Computed values

Calculations on an O atom (bonded to 2 In and 1 Ga at 1.86 to 2.26 Å) in amorphous In-Ga-Zn oxide (In:Ga:Zn = 2:1:1) (defect-free, quenched sample 7) with HSE06 on r2SCAN geometries (remark: such values missed their lab check; a learned potential made the glass) yield a quadrupole coupling C_Q of ¹⁷O of 5.58 MHz.
With r2SCAN, we obtain for an O atom (bonded to 2 In and 1 Zn; to 3 In and 1 Zn without the defect; 3.31 Å from the defect) at an O vacancy holding two H (charge +2; as one H on metal and a hydroxyl; the missing O was bonded to 1 In, 1 Ga and 2 Zn; nearest metals Zn at 1.7 Å, Ga at 2.0 Å, Zn at 2.1 Å, In at 3.0 Å and Ga at 3.4 Å) in amorphous In-Ga-Zn oxide (In:Ga:Zn = 3:1:2) (remark: such values missed their lab check; a learned potential made the glass; includes a lasting rearrangement of the glass) a quadrupole coupling C_Q of ¹⁷O of 4.06 MHz and a field-gradient asymmetry η of 0.20.
With LAK on r2SCAN geometries, we obtain for an O atom (bonded to 1 In and 2 Ga at 1.84 to 2.21 Å) in InGaZnO₄ quenched into the amorphous state at 270 K ps⁻¹ (defect-free, quenched sample 3) (remark: such values missed their lab check; a learned potential made the glass) a quadrupole coupling C_Q of ¹⁷O of 6.24 MHz.
With HSE06 on r2SCAN geometries, we obtain for an O atom (bonded to 1 In, 1 Ga and 1 Zn; 3.69 Å from the defect) at an O vacancy (charge +2; the missing O was bonded to 1 In, 1 Ga and 1 Zn; nearest metals In at 2.4 Å, Zn at 2.4 Å, Ga at 3.2 Å, Ga at 3.3 Å and In at 3.4 Å) in amorphous 1:3:2 indium-gallium-zinc oxide (remark: such values missed their lab check; a learned potential made the glass; includes a lasting rearrangement of the glass) a quadrupole coupling C_Q of ¹⁷O of 5.71 MHz.
Calculations on an O atom (bonded to 2 In and 2 Zn; 2.10 Å from the defect) at interstitial H (charge +1; as a hydroxyl; nearest metals Zn at 2.2 Å, Zn at 2.3 Å, In at 2.7 Å, In at 2.8 Å and Zn at 2.9 Å) in amorphous ternary oxide containing indium and zinc in a mole ratio of 1 to 3 with LAK on r2SCAN geometries (remark: such values missed their lab check; a learned potential made the glass) yield a quadrupole coupling C_Q of ¹⁷O of 3.04 MHz.
Calculations on an O atom (bonded to 4 In; 3.76 Å from the defect) at an O vacancy (charge 0; the missing O was bonded to 3 In; nearest metals In at 1.7 Å, In at 2.0 Å, In at 2.6 Å, Zn at 3.3 Å and In at 3.6 Å) in amorphous 3:1:1 indium-gallium-zinc oxide with HSE06 on r2SCAN geometries (remark: such values missed their lab check; a learned potential made the glass) yield a quadrupole coupling C_Q of ¹⁷O of -2.66 MHz.
Calculations on an O atom (bonded to 3 In and 1 Ga at 1.91 to 2.47 Å) in amorphous 4:1:1 indium-gallium-zinc oxide (defect-free, quenched sample 2) with r2SCAN with semicore states (remark: such values missed their lab check; a learned potential made the glass; the sign means little, as η is near 1) yield a quadrupole coupling C_Q of ¹⁷O of 2.59 MHz.
Calculations on an O atom (neighbours Ga at 1.97 Å (which has 5 O), In at 2.13 Å (6 O), In at 2.19 Å (6 O); 2.42 Å from the defect) at interstitial H (charge -1; as H on metal; nearest metals Ga at 1.6 Å, Ga at 2.0 Å, Ga at 2.8 Å, In at 3.2 Å and In at 3.2 Å) in amorphous ternary oxide containing indium and gallium in a mole ratio of 1 to 1 with LAK on r2SCAN geometries (remark: such values missed their lab check; a learned potential made the glass; usually not the lowest form at this charge) yield a quadrupole coupling C_Q of ¹⁷O of 3.37 MHz and a field-gradient asymmetry η of 0.29.
With r2SCAN, we obtain for an O atom (bonded to 3 In and 1 Ga; 3.62 Å from the defect) at interstitial H (charge -1; as H on metal; nearest metals In at 1.9 Å, In at 2.0 Å, In at 3.2 Å, In at 3.4 Å and In at 3.5 Å) in amorphous ternary oxide containing indium and gallium in a mole ratio of 3 to 1 (remark: such values missed their lab check; a learned potential made the glass; usually not the lowest form at this charge) a quadrupole coupling C_Q of ¹⁷O of -2.42 MHz and a field-gradient asymmetry η of 0.63.
With HSE06 on r2SCAN geometries, we obtain for an O atom (bonded to 2 In and 2 Zn; 3.16 Å from the defect) at an O vacancy (charge 0; the missing O was bonded to 2 In, 1 Ga and 1 Zn; nearest metals Zn at 1.8 Å, In at 1.8 Å, Ga at 2.3 Å, In at 2.6 Å and Zn at 3.3 Å) in amorphous 1:3:6 indium-gallium-zinc oxide (remark: such values missed their lab check; a learned potential made the glass; it may ionize in a larger cell) a quadrupole coupling C_Q of ¹⁷O of -1.27 MHz.
Calculations on an O atom (bonded to 1 In and 3 Zn at 1.98 to 2.16 Å) in amorphous In-Zn oxide (In:Zn = 1:1) (defect-free, quenched sample 2) with HSE06 on r2SCAN geometries (remark: such values missed their lab check; a learned potential made the glass) yield a quadrupole coupling C_Q of ¹⁷O of 0.97 MHz.
Calculations on an O atom (bonded to 4 Zn; 2.77 Å from the defect) at an O vacancy holding one H (charge -1; as H on metal; the missing O was bonded to 1 Ga and 3 Zn; nearest metals Zn at 1.4 Å, Zn at 1.9 Å, Zn at 2.0 Å, Ga at 2.3 Å and Zn at 3.3 Å) in amorphous ternary oxide containing gallium and zinc in a mole ratio of 1 to 5 with r2SCAN (remark: such values missed their lab check; a learned potential made the glass; it may ionize in a larger cell; metals trap two of the electrons, and in HSE06 such forms are almost never as stable as charge +1) yield a quadrupole coupling C_Q of ¹⁷O of -3.41 MHz and a field-gradient asymmetry η of 0.45.